Computed values

crystal, symmetry, system, functional, remark, result
the reaction SiICH3* → SiCH3* + I* on Si-terminated C54-TiSi2(111), -, -, optB88-vdW//rev-vdW-DF2, not checked against measurements, reaction energy (each species adsorbed separately) -0.04 eV
the gas-phase reaction TaI3 → TaI2 + I, -, -, ωB97M-V//PBE0-D3(BJ), a ground state's spin is unsure, bond dissociation enthalpy at 298 K 308.4 kJ/mol; Gibbs energy of reaction at 298 K and 1 bar 276 kJ/mol; Gibbs energy of reaction at 500 K and 1 bar 253 kJ/mol; Gibbs energy of reaction at 700 K and 1 bar 230 kJ/mol
Ga dangling bond back-bonded to three N atoms near the interface of Si3N4 on the polar faces of GaN, -, "0.6 Å into the GaN from interface 1, the Ga face, (0001), of GaN against Si3N4, total charge 0, reaction: Ga-H + H′2 → Ga-H′ + HH′", r2SCAN+rVV10 + transition-state theory with a kT/h prefactor, one path at one site in one model; the H2 is bound to the site; not checked against measurements, log10 of the zero-point-corrected forward rate per second (at 125 °C) 3.3; log10 of the zero-point-corrected forward rate per second (at 400 °C) 7.4
polar Pca2₁ Hf0.5Zr0.5O2 containing Y on 6.25% of cation sites together with compensating O-site vacancies on 1.56% of O sites, -, "(001) layer under equibiaxial strain of 0%, one Hf15Zr15Y2O63 special quasi-random cell, domain-wall-free switching with interchange of spacer and polar sublayers", r2SCAN+rVV10, this method missed its lab check; real films switch at far lower fields, intrinsic coercive field from the path's steepest slope (forward) 10.7 MV/cm; intrinsic coercive field from the path's steepest slope (backward) 8.1 MV/cm
free-standing brookite TiO2(100) slab with 8 cation layers, -, "pristine surface, indexed using lattice parameters 9.2, 5.4 and 5.1 Å", one-shot HSE06 on r2SCAN+rVV10 orbitals and geometries, not checked against measurements; these methods wrongly put other TiO2 phases below rutile, energy relative to the bulk rutile (P42/mnm) phase 169.2 meV per cation; energy of the crystal that it was cut from relative to the bulk rutile (P42/mnm) phase -42.7 meV per cation
CsCl-type CaPd, -, DFT-r2SCAN optimised crystal structure, r2SCAN + SOC + Boltzmann transport with a constant relaxation time, the same calculation in r2SCAN missed its lab check on Hall coefficients for a constant mean free path, ordinary weak-field Hall coefficient at 295 K (negative if electron-like) -4.01 ×10⁻¹⁰ m³/C
amorphous phase of In-Ga-Zn-O with 2:1:2 cation stoichiometry, -, "In atom (bonded to 6 O; 3.78 Å from the defect) at an O vacancy holding one H (charge +1; as H on metal; the missing O was bonded to 1 In, 1 Ga and 1 Zn; nearest metals Ga at 1.6 Å, Zn at 2.0 Å, In at 2.4 Å, Zn at 3.5 Å and Zn at 3.7 Å)", HSE06 on r2SCAN geometries, "such values missed their lab check, which had only other elements; a learned potential made the glass", quadrupole coupling C_Q of ¹¹⁵In 160 MHz
acid dissociation CH4N5⁺ ⇌ CH3N5 + H⁺ in water, -, "ligand, in any protonation state: 5-aminotetrazolate", PBE0-D3(BJ)/SMD//B3LYP-D4 with no outer waters and a literature proton hydration energy, the same calculation in ωB97M-V/SMD missed its lab check; the method's mean absolute error on like measurements is 3.8 log units, pKa at 25 °C -0.6
gaseous GeBr2I2, -, name: dibromodiiodogermane, PBE0-D3(BJ)//ωB97X-D3(BJ), "not checked against measurements; probably a little low, as the bonds to iodine come out too short", vertical electron affinity 1.67 eV; anion vertical detachment energy 3.26 eV
amorphous form of InGaZnO4, -, "Ga atom (bonded to 4 O; 3.84 Å from the defect) at interstitial H (charge -1; as H on metal; nearest metals Zn at 1.7 Å, In at 1.9 Å, Zn at 2.7 Å, In at 2.9 Å and Ga at 3.3 Å)", r²SCAN, such values missed their lab check; a learned potential made the glass; usually not the lowest form at this charge; includes a lasting rearrangement of the glass, quadrupole coupling C_Q of ⁷¹Ga 12.4 MHz; field-gradient asymmetry η 0.44
α-cristobalite SiO2(101) surface with 4.9 single silanol groups per nm², -, "band of the skeletal bend at Mo bonded to five C and O (mixed with the skeletal bend at C bonded to Mo and O; one mode per cell) at the reacting site after the step Mo(CO)6 → Mo(CO)5* + CO, 1.6 nm² surface cell", PBEsol, "not checked against measurements; the product may have lower forms; rough, from few k-points", "infrared intensity (per cell, summed over both in-plane directions) 9.1 km/mol"
amorphous phase of In-Ga-Zn-O with 3:1:2 cation stoichiometry, -, "O atom (bonded to 3 In at 2.04 to 2.13 Å), melt-quench model no. 6, without defects", r2SCAN with semicore states, such values missed their lab check; a learned potential made the glass, quadrupole coupling C_Q of ¹⁷O 6.07 MHz
CaRhIn4, Pmma, r2SCAN-optimized geometry with lattice parameters b < c < a, r2SCAN + Boltzmann transport with a constant mean free path, not checked against measurements, "transverse orbital magnetoresistance Δρ/ρ (averaged over three axes, with field times mean free path at 100 T nm) 1.4 %; transverse orbital magnetoresistance Δρ/ρ (averaged over three axes, with field times mean free path at 1000 T nm) 40 %; longitudinal orbital magnetoresistance Δρ/ρ (averaged over three axes, with field times mean free path at 100 T nm) 0.54 %; longitudinal orbital magnetoresistance Δρ/ρ (averaged over three axes, with field times mean free path at 1000 T nm) 9.7 %"
the gas-phase reaction Si(OCH3)3(CH2CH2CH3) + Si(NH2)4 → Si(NH2)(OCH3)2(CH2CH2CH3) + Si(NH2)3(OCH3), -, second reactant: a molecular model of an amino group; surface modeled: silicon nitride, ωB97X-D3(BJ), -, "transition-state entropy at 298 K and 1 bar (relative to the separated reactants, singlet path, step 2 of 2) -203.0 J/(mol K); zero-point contribution to the transition-state enthalpy (relative to the separated reactants, singlet path, step 2 of 2) 8.5 kJ/mol"
aqueous-phase reaction between NH2OH and SiH(SiH3)3 forming SiH(ONH2)(SiH3)2 and SiH4, -, "solutes in molecular (undissociated) form, 1 M in pure water, implicit solvation only", PBE0-D3(BJ)/SMD//B3LYP-D4, checked against only a few measurements, Gibbs energy of reaction at 25 °C -30.6 kJ/mol
polar Pca2₁ ZrO2 containing Ba on 3.12% of cation sites together with compensating O-site vacancies on 1.56% of O sites, -, "(001) film, 0% biaxial strain, one Zr31BaO63 SQS", LDA, not checked against measurements, lattice constant a 5.232 Å; lattice constant b 5.017 Å; lattice constant c 5.056 Å